compound	space group	system	functional	remark	result
SnNiCuAg (010)	Ama2	8.9 Å thick film	TASK	doubtful	DOS near EF (about ±0.2 eV) 0.442 states/eV per atom
CuNi3Co3	P6_3/m	-	MACE-MPA-0 (machine-learned potential)	-	E_form 0.05 eV atom⁻¹
PdSrP (11-20)	P-6m2	10.2 Å thick film	BLYP	-	vacuum work function 2.84 eV
Ni4Pt2Pd3Co4	Cm	-	optPBE-vdW	-	net spin moment 0.88 Bohr magnetons per atom
ZrCa2O4	Pbam	-	MACE-MPA-0 (machine-learned potential)	without LO-TO splitting	maximum zone-center phonon frequency (no LO-TO splitting) 618 cm⁻¹
Na4NiTeO6	P-1	neutral Na vacancy (site 1 of 5), 48-atom cell	r2SCAN meta-GGA	-	total magnetic moment per cell 7 μ_B; largest on-site spin moment 1.658 μ_B
CuPt2Fe	Pmmm	nickel incorporated on the iron sublattice, site fraction 1/8	GGA-PBEsol	-	DOS near EF (about ±0.4 eV) 0.807 states/eV per atom; spin polarisation near the Fermi level -3.88 %; total magnetic moment per cell 3.923 μ_B; largest on-site spin moment 3.175 μ_B
MgLaAg2	P63/mmc	-	GGA-PBEsol	-	E_form -0.28 eV atom⁻¹
Y4SeS2 (10-11)	R-3m	13.3 Å thick film	r2SCAN meta-GGA	-	average nearest-neighbor distance ⟨dNN⟩ 2.707 Å; slab thickness between the outermost nuclei 12.86 Å; shortest interatomic distance 2.613 Å
ZrScLuO5	Cmc2_1	-	WC	-	calculated largest gap near EF 4.288 eV; calculated ε(lowest unoccupied) − ε(highest occupied) 4.288 eV
Ni5Rh4	I4/mmm	-	r2SCAN meta-GGA	-	V/N 12.2 Å3/atom
NiBaGe	-	thin (001)-oriented layer, ≈8-Å-thick layer with the outermost Ge substituted by Ga, indices in the ordered crystal's lattice basis	r2SCAN meta-GGA	-	calculated E_gap 0.00 eV